HgZnS2 (Pnma) by r²SCAN+rVV10 shifted to the HSE06 gap => theoretical absorption onset energy minus bandgap 0.25 eV, photon energy hν at the 10 per micron onset of direct absorption 3.14 eV, optical absorption coefficient for vertical transitions at a wavelength of 589 nm 1.4 per μm, ideal solar cell efficiency η (thickness L = 0.5 μm, direct absorption) 18.0 %
AuPdAg2Br6 (P1) by r²SCAN+rVV10 shifted to the HSE06 gap => theoretical absorption onset energy minus bandgap 0.06 eV, photon energy hν at the 10 per micron onset of direct absorption 1.18 eV, optical absorption coefficient for vertical transitions at a wavelength of 589 nm 15 per μm, ideal solar cell efficiency η (thickness L = 0.5 μm, direct absorption) 25.1 %